DFT results

* calcium zinc cadmium nitride Ca4ZnCdN4 (space group Cmmm): GGA-PBEsol mean distance from Cd to its 2 nearest neighbours 2.037 Å
* ordered Cd0.375Hg0.625O (space group P1): r²SCAN+D3(BJ) mean distance from Cd to its 2 nearest neighbours 2.302 Å
* Ca-Zn-Cd compound Ca3Zn3Cd (space group Imm2): r²SCAN mean distance from Cd to its 2 nearest neighbours 2.704 Å